Computed values

Task: estimate the RS-DDH result for TaGa2SbO8 (No. 65).
Answer: calculated largest Eg near the Fermi energy 3.951 eV and calculated energy separation between the highest filled and lowest empty states 3.951 eV

Task: estimate the HSE06 result for YLu2TaO7 (Cmcm).
Answer: calculated largest Eg near the Fermi energy 5.016 eV and calculated energy separation between the highest filled and lowest empty states 5.016 eV